Calculated properties

Calculations on B on Al's site next to Y on Al's site in wurtzite AlN [P63mc] (charge 0, Cs symmetry) with PBEsol at r²SCAN's lattice yield a smallest bond length r(B–N) at the defect centre of 1.478 angstrom.

Calculations on Be on Ga's site next to S on O's site in beta-Ga2O3 [C2/m] (charge 0, spin 1/2, on the Ga site with 4 O at a mean 1.84 Å and the O site with 3 Ga at a mean 1.91 Å, about Cs symmetry, nucleus: Ga with 4 O at 1.83 to 1.87 Å, 3.25 Å from the atom with the most spin, mean of 2 alike) with hybrid DFT (HSE06) (remark: this charge is never the stable one; the isotropic part lacks core polarization) yield a smallest-magnitude principal value of the ⁶⁹Ga hyperfine tensor of -11.7 MHz, a ⁶⁹Ga principal hyperfine coupling constant (second largest in magnitude) of -12.5 MHz and a ⁶⁹Ga principal hyperfine coupling constant (largest in magnitude) of -12.8 MHz.

Calculations on a pair made of Cu in an interstitial position and a S atom occupying an O lattice site in baddeleyite-type hafnium oxide (lowest formation energy configuration for each q) with DFT (r2SCAN) (remark: the supercell may bias an open shell's anisotropy; not checked against measurements) yield a lowest principal value of the force dipole tensor at defect charge q = +2, Fermi level at the top of the valence band (positive when it dilates the crystal) of 8.2 eV, an intermediate principal component of the defect elastic dipole in charge state +2, Fermi energy at the valence-band maximum, positive for a defect that expands the host of 13.4 eV and a P_1 in the +2 charge state for E_F = E_v (elastic dipole principal values ordered P_1 ≥ P_2 ≥ P_3, positive for dilatation of the crystal) of 31.3 eV.

With RPA@PBEsol//r²SCAN+rVV10, we obtain for the reaction HF(g) → HF(surface, split or whole) on HF-modified α-Al2O3(1-102) (4.1 molecules/nm² adsorbed on the bare surface) (1.22 nm^2 surface supercell) (remark: not checked against measurements) an integral reaction energy at this coverage, averaged from zero coverage of -2.11 eV.

With DFT (r2SCAN), we obtain for an O atom (bonded to 2 In, 1 Ga and 1 Zn; 3.16 Å from the defect) at an O vacancy (charge +2; the missing O was bonded to 3 In and 1 Zn; nearest metals In at 2.1 Å, In at 2.4 Å, In at 2.7 Å, Zn at 2.8 Å and Zn at 3.4 Å) in amorphous In-Ga-Zn oxide (In:Ga:Zn = 2:1:3) (remark: such values missed their lab check; a learned potential made the glass; includes a lasting rearrangement of the glass) a nuclear quadrupole coupling constant C_Q of ¹⁷O of 1.64 MHz and a η (EFG) of 0.89.

With r²SCAN ΔSCF on r²SCAN+rVV10 geometries, we obtain for a C atom (in C8H26N4Zr; bonded to 3 H and N; one of 8 alike) of reacted Zr(NMe2)4 (turned into C8H26N4Zr (with H2 from the slab, on O)) on 4H-SiC(0001), with one OH on each top Si atom (coverage 1.02 per nm²) (remark: not checked against measurements; an idealized termination; other products may be lower) a C 1s XPS binding-energy shift referenced to the 8-atom mean for C bonded to 3 H and N in gaseous Zr[N(CH3)2]4 of -0.55 eV, an initial-state part of the C 1s shift (relative to C bonded to 3 H and N in gaseous Zr(NMe2)4, a mean over 8 such atoms) of 0.48 eV and a relaxation (final-state) contribution to the C 1s core-level shift relative to C bonded to 3 H and N in gaseous Zr[N(CH3)2]4, mean over 8 such atoms of -1.03 eV.

Calculations on the reaction O-AlMe2* + O3 → O-AlMe(OOOMe)* (oxidant's insertion; following O-H* + AlMe3 → O-AlMe2* + CH4; the grafted Al is bonded to one O and one OH of the surface) on α-cristobalite SiO2(101) terminated by 4.9 non-geminal single silanol groups per nm² (periodic surface cell, 1.63 nm²) with rev-vdW-DF2//r²SCAN+rVV10 (remark: not checked against measurements; a barrierless path may exist; a lower path may exist; one determinant describes ozone poorly; the surface has already gained unpaired spins) yield a surface reaction barrier from the adsorbed reactant, E_act of 0.04 eV and an energetic span δE, max(E_j − E_i) with state j after state i of 0.04 eV.

Calculations on a freestanding (001)-oriented Hf0.5Zr0.5O2 thin film 6 cation layers thick, cut from the ferroelectric orthorhombic Pca2_1 phase (polar axis c, Hf and Zr in alternate planes, 1×2 cell, with 2 × (OH⁻ added on the positive face and H⁺ added on the negative face), doped with 1 N for O and 1 F for O per 53 Å² cell, dopants in the outermost cation layer at the polarization's positive face) with r²SCAN on r²SCAN+rVV10 geometries (remark: the same calculation in r2SCAN+rVV10 missed its lab check; includes a lasting rearrangement of the host) yield a dopant segregation energy ΔE_seg from the middle of the film (negative when favoured) of -1.605 eV per N.

With HISS, we obtain for near-interface Ga_Hf in an a-HfO2/a-InGaZnO4 stack (site in the amorphous HfO2 film, 1.7 Å off interface 2, CN = 6 (O)) (remark: one site in one model; involves a charge at which the stack's own anions bond to each other; the same calculation in HSE06 missed its lab check) a Hubbard U of the defect level, U_eff, with q = 0 as the middle charge state of -0.78 eV.

With optB88-vdW//rev-vdW-DF2, we obtain for N2H4* → NH2NH* + H* on Ru(0001) with 1.3 2,3-dimethylbutadiene molecules per nm² preadsorbed (1.59 nm² cell, dmbd: 2,3-dimethylbutadiene) (remark: the same calculation in rev-vdW-DF2 missed its lab check on clean surfaces' barriers) an activation energy from the adsorbed reactant of 0.97 eV and an E_a of the reverse step, with the products adsorbed apart as the reference of 1.51 eV.

With DD-PBE0 on HSE06 geometries, we obtain for a pair made of H in an interstitial position and a Ti atom occupying a Hf lattice site in HfSiO4 (hafnium silicate) [I41/amd] (charge 0, spin 1/2, about C1 symmetry, nucleus: O with 1 Si at 1.61 Å, 1 Ti at 2.03 Å and 1 Hf at 2.20 Å, 2.03 Å from the atom with the most spin) a ¹⁷O hyperfine coupling (A_xx + A_yy + A_zz)/3 of 5.55 MHz, a ¹⁷O anisotropic HFCC A_aniso (A∥ = A_iso + 2A_aniso) of -2.61 MHz, a ¹⁷O C_Q of 3.15 MHz and a N↑ − N↓ in the atom's Voronoi cell of 0.022 electrons.

With optB88-vdW//rev-vdW-DF2, we obtain for the reaction MoO2Cl2(g) + 5/3 BH3(g) → Mo(s) + 2/3 BCl3(g) + BH2OH(g) + H2O(g) (remark: this method missed its lab check, putting depositions too far uphill) a reaction energy (electronic) of -2.22 eV, a Gibbs reaction energy at 200 °C, all gases at 1 bar each of -1.90 eV, a Gibbs reaction energy at 300 °C, all gases at 1 bar each of -1.89 eV and a Gibbs reaction energy at 400 °C, all gases at 1 bar each of -1.87 eV.

Calculations on Al on Zn's site next to N on Te's site in ZnTe [F-43m] (charge 0, C3v symmetry, atom: the defect's N, with 1 Al and 3 Zn as neighbours) with DFT (r2SCAN) (remark: further local modes may be missing) yield a single-atom spring constant k_max along the stiffest direction with all other atoms clamped of 17.0 eV/Å², an on-site force constant along the intermediate principal axis (all other atoms fixed) of 9.62 eV/Å² and a lowest eigenvalue of the single-atom Hessian (all other atoms frozen) of 9.60 eV/Å².

With rev-vdW-DF2, we obtain for migration of atomic nitrogen into the Rh(211) stepped surface (1.4 N/nm², most stable site at depth ≤ 2.15 Å → most stable site at 2.15–4.3 Å depth) (remark: not checked against measurements; not the effective barrier, as the route passes a lower minimum that would trap the atom) a transition-state energy relative to the initial state, excluding zero-point energy of 2.21 eV.

With HSE06 on r²SCAN geometries, we obtain for an In atom (with a share of the trapped electrons; neighbours O at 2.13, 2.19, 2.20, 2.27 and 2.37 Å; nearest metal In at 2.87 Å; 1.84 Å from the defect) at an O vacancy with one H 2.6 Å away (charge -1; as H on metal; the missing O was bonded to 3 In; the metals nearest to the vacant site are In at 1.7 Å, In at 1.8 Å, In at 2.3 Å, In at 3.1 Å and Ga at 3.4 Å) in amorphous 2:1:1 indium-gallium-zinc oxide (remark: such values missed their lab check, which had only other elements; a learned potential made the glass; it may ionize in a larger cell; metals trap two of the electrons, and in HSE06 such forms are almost never as stable as charge +1) a ¹¹⁵In C_Q of -245 MHz and a η (EFG) of 0.71.

Calculations on a freestanding 1.17-nm-thick (110)-oriented thin film of Nb (niobium) [Im-3m] (slab of 5 atomic layers, ordered N adlayer (6.4 atoms/nm²) on the top surface, 300 K, transport along [1-1-1]) with RPBE on rescaled r²SCAN geometries (remark: not checked against measurements; functionals differ widely on its moments) yield a ballistic-limit G/W (chemical potential shift Δμ = -0.2 eV) of 15.5 G₀/nm, a ballistic-limit G/W (chemical potential shift Δμ = -0.1 eV) of 15.9 G₀/nm, a ballistic-limit G/W (chemical potential shift Δμ = +0.1 eV) of 15.0 G₀/nm and a ballistic-limit G/W (chemical potential shift Δμ = +0.2 eV) of 14.7 G₀/nm.